First-principles data

CoSn2O5(0 0 1) surface (Cmcm), outermost layer O, subsurface SnO, from the bulk band edges
functional: r2SCAN+U
electron affinity χ: 4.90 eV

ordered CdTe0.25Se0.75(10-116) surface (R3m), outermost layer Cd4TeSe3, subsurface Cd4TeSe3, from the bulk band edges
functional: r2SCAN+rVV10
electron affinity χ: 4.91 eV

Cu2ZnSiTeSe3(1 1 0) surface (Cm), outermost layer a half-occupied layer of Zn, subsurface Te, from the bulk band edges
functional: DFT-r2SCAN
electron affinity χ: 3.77 eV

CsGdSiS4(0 0 1) surface (P212121), outermost layer Cs, subsurface S, from the bulk band edges
functional: r2SCAN+rVV10
electron affinity χ: 0.99 eV

Bi2O2S (bismuth oxysulfide) (I4/mmm), (1 0 3) face, outermost layer O, subsurface Bi, from the bulk band edges
functional: DFT-r2SCAN
electron affinity χ: 4.09 eV

Ho(TeO3)Cl(1 0 1) surface (Pnma), outermost layer O, subsurface Te and Cl, from the bulk band edges
functional: DFT-HSE06
remark: 4f levels left out
electron affinity χ: 2.83 eV

Lu2Ti2O7 (lutetium titanate) (C2/m), (1 1 0) face, outermost layer O, subsurface O and Lu, from the bulk band edges
functional: DFT-r2SCAN
electron affinity χ: 3.30 eV

Ca2Sb2S5 (P21/c), (001) surface, ending in Sb over S, Sb and S, from the bulk band edges
functional: r2SCAN+rVV10
electron affinity χ: 3.63 eV

monoclinic Ba2BiSbO6(0 0 1) surface, outermost layer a half-occupied layer of Bi, subsurface O, from the bulk band edges
functional: DFT-r2SCAN
electron affinity χ: 1.20 eV

Be2GeSiAs4(0 0 1) surface (I-4), outermost layer a half-occupied layer of As, subsurface BeSi, from the bulk band edges
functional: DFT-r2SCAN
electron affinity χ: 4.65 eV

behierite (tantalum borate), (1 1 2) face, outermost layer O, subsurface O and TaB, from the bulk band edges
functional: DFT-HSE06
electron affinity χ: 3.79 eV

GeV2O4F2(0 1 0) surface (Pnma), outermost layer F, subsurface VO, from the bulk band edges
functional: r2SCAN+U
electron affinity χ: 5.54 eV

C12H6Br2Cu2FeN8 (C2/c), (100) surface, ending in Cu over C, from the bulk band edges
functional: DFT-HSE06
electron affinity χ: 3.50 eV

CaRu2O6(10-11) surface (P-31m), outermost layer a half-occupied layer of Ca, subsurface O, from the bulk band edges
functional: DFT-HSE06
electron affinity χ: 4.80 eV

Sr3CaCu4O8(0 1 0) surface (Pmmm), outermost layer Sr3CaO4, subsurface Cu4O4, from the bulk band edges
functional: DFT-HSE06
electron affinity χ: 1.77 eV

BaNbF7 (P21/m), (001) surface, ending in F over F, from the bulk band edges
functional: DFT-HSE06
electron affinity χ: 4.03 eV

beta-Ni2As2O7 (C2/m), (010) surface, ending in Ni over 2 O, from the bulk band edges
functional: r2SCAN+U
electron affinity χ: 4.23 eV

cubic perovskite strontium metasilicate(2 1 1) surface, outermost layer a half-occupied layer of O, subsurface SrSiO, from the bulk band edges
functional: DFT-HSE06
electron affinity χ: 2.36 eV

B-vanadium pentoxide(1 0 0) surface, outermost layer O, subsurface V, from the bulk band edges
functional: DFT-HSE06
electron affinity χ: 7.08 eV
measured: V2O5 (Pmmn): electron affinity = 6.46 eV

CeNbO4 (C2/c), (010) surface, ending in 2 O over Ce, from the bulk band edges
functional: DFT-HSE06
electron affinity χ: 2.79 eV

RbCdBr3 (rubidium cadmium bromide) (Pnma), (0 0 1) face, outermost layer Br, subsurface Cd, from the bulk band edges
functional: DFT-HSE06
electron affinity χ: 3.64 eV

BaMg2Bi2(0001) surface (P-3m1), outermost layer Mg, subsurface Bi, from the bulk band edges
functional: r2SCAN+rVV10
electron affinity χ: 2.94 eV

ordered Cd0.875Zn0.125Te(2 1 0) surface (F-43m), outermost layer a half-occupied layer of Cd, subsurface Te, from the bulk band edges
functional: r2SCAN+rVV10
electron affinity χ: 4.40 eV

C5H10N7NaO2(1 0 1) surface (P-1), outermost layer H2O, subsurface N, from the bulk band edges
functional: r2SCAN+rVV10
electron affinity χ: 1.81 eV

rock salt potassium hydride(1 0 0) surface, outermost layer KH, subsurface KH, from the bulk band edges
functional: DFT-HSE06
electron affinity χ: 0.07 eV

normal spinel magnesium orthotitanate(1 1 1) surface, outermost layer a half-occupied layer of Mg, subsurface 4 O, from the bulk band edges
functional: DFT-HSE06
electron affinity χ: -0.39 eV

Cu2MnSiSe4 (Pmn21), (110) surface, ending in MnSe over CuSe, from the bulk band edges
functional: DFT-r2SCAN
electron affinity χ: 3.86 eV

CaP7(0 0 1) surface (P21/c), outermost layer CaP, subsurface 2 P, from the bulk band edges
functional: DFT-HSE06
electron affinity χ: 3.36 eV

CdZn4S5 (P3m1), (11-20) surface, ending in CdZn4S5 over CdZn4S5, from the bulk band edges
functional: DFT-HSE06
electron affinity χ: 3.77 eV

Sb3AsS6(0 1 0) surface (Pmc21), outermost layer S, subsurface Sb, S, S and Sb, from the bulk band edges
functional: DFT-HSE06
electron affinity χ: 4.73 eV

Sc3MoO6 (R-3), (11-20) surface, ending in O over Sc, from the bulk band edges
functional: r2SCAN+U
electron affinity χ: 1.79 eV

beta-bismuth oxide(1 0 0) surface, outermost layer O, subsurface Bi and O, from the bulk band edges
functional: DFT-r2SCAN
electron affinity χ: 3.67 eV